First-principles data

We ran DFT-r2SCAN on CaInGaTe4 (space group I-4) and found that its electron effective mass is 0.26 m_0.

When Zr4ZnCdS (space group P-1) is calculated with MACE-MPA-0 (machine-learned potential), the atomic volume is 20.8 Å³ per atom.

We ran DFT (LDA) on KBa2BiO5 (space group Immm) ((010) in-plane biaxial strain of -1.5%, no out-of-plane cell relaxation) (remark: doubtful) and found that its hole eff. mass (directional harmonic avg.) is 1.682 m_0.

We ran GW (G0W0 from r²SCAN) on GaAl4N5 (space group I-4) and found that its computed band-gap energy is 4.82 eV.

When GeAs2Te4 (space group R-3m) (-1% axial strain in the [11-20] direction) is calculated with evGW0@r²SCAN (remark: doubtful), the computed minimum direct band gap is 0.325 eV.

We ran DFT-r2SCAN on MnIn2 (space group P4/mmm) (remark: doubtful) and found that its C33 is 100.3 GPa and its Poisson's ratio (Hill) is 0.233.

When TaCo3 (space group R-3m) is calculated with SevenNet-l3i5 (machine-learned potential), the heat of formation is -0.27 eV per atom.

We ran DFT-HSE06 on Ti5MoRu4 (space group P4/mmm) and found that its computed band-gap energy is 0.00 eV.

We ran DFT-r2SCAN on HfZrSi2C4 (space group P3m1) ((0001)-plane biaxial strain: +1.5%) and found that its atomic volume is 13.5 Å³ per atom.

When Na3Ba3Sb2Bi (space group P-62m) (pressurized to 3 GPa) is calculated with DFT-HSE06, the computed minimum direct band gap is 1.218 eV and the hole eff. mass (directional harmonic avg.) is 0.253 m_0.

When Ir4Zn3Sn (space group I4/mmm) is calculated with SevenNet-0 (machine-learned potential), the compression modulus is 212 GPa.

When ruthenium(VIII) oxide (space group C2/c) ((001)-plane biaxial strain: +2%) is calculated with PET-OMAD-S+D3(BJ) (machine-learned potential), the atomic volume is 15.2 Å³ per atom.

When InSe2 (space group P-3m1) is calculated with MS-B86bl, the DOS near E_F (about ±0.2 eV) is 0.630 states/eV per atom and the average v_F is 5.831 10⁵ m/s.

We ran r²SCAN+D3(BJ) on GaAlSe2 (space group P-6m2) ((0001) in-plane biaxial strain of -3%, no out-of-plane cell relaxation) and found that its energy at which optical absorption first reaches 10 per micrometre is 3.112 eV, its reflectance at 589 nm is 24.10 %, its refractive index at a wavelength of 589 nm is 2.929, its imaginary part of the refractive index at 589 nm is 0.000, its refractive index at a wavelength of 193 nm is 2.055 and its imaginary part of the refractive index at 193 nm is 2.295.

We ran EV93 on Hg3PbTe4 (space group P-43m) and found that its computed band-gap energy is 0.23 eV.

When C10H10F6IN2P (space group C2/m) is calculated with rVV10 (remark: doubtful), the hole eff. mass (directional harmonic avg.) is 1.611 m_0.